First-principles data

crystal  symmetry  theory  volume per atom [Å3/atom]
YbRu2O4  P2/m  PET-OMat-S (machine-learned potential)  12.7